Cu2GeSe3 (Cc, No. 9), spin polarisation off
functional: r2SCAN
density: 5.61 g/cm³
cohesive energy: 3.50 eV/atom
lab value: Cu2GeSe3 (tetragonal): density 5.57 g/cm³ (300 K)

Co2NiTi (P4/mmm, No. 123)
functional: r2SCAN
density: 8.06 g/cm³
energy above competing phases: 20 meV/atom
cohesive energy: 4.97 eV/atom
states at Fermi level: 0.53 per eV per atom